Simulation summary

Within r²SCAN, Ti₃Nb₂Ga [P-3m1] is found to have a ρλ along the worst axis of 24.6 ×10⁻¹⁶ Ω m².
Mn₃Fe [Cmmm] was studied in r²SCAN, where its ρλ along the worst axis equals 28.7 ×10⁻¹⁶ Ω m².
Within r²SCAN, LaY₆Sc [P4/mmm] is found to have a ρλ along the worst axis of 154 ×10⁻¹⁶ Ω m².
Within r²SCAN, Ca₈Mg₂Au [C2/m] is found to have a ρλ along the worst axis of 21.2 ×10⁻¹⁶ Ω m².
Within r2SCAN+rVV10, SrIn₂Bi [P4/mmm] is found to have a ρλ along the worst axis of 15.5 ×10⁻¹⁶ Ω m².
Sc₂NbCo₅Si₂ [P4/mbm] was studied in r²SCAN, where its ρλ along the worst axis equals 47.7 ×10⁻¹⁶ Ω m² and its spin polarization of the current equals 64 %.
Within r²SCAN, Ta2Cr4Si5 [Ibam] is found to have a ρλ along the worst axis of 51.6 ×10⁻¹⁶ Ω m².
Within r²SCAN, La₈PtIn₂ [C2/m] is found to have a ρλ along the worst axis of 38.8 ×10⁻¹⁶ Ω m².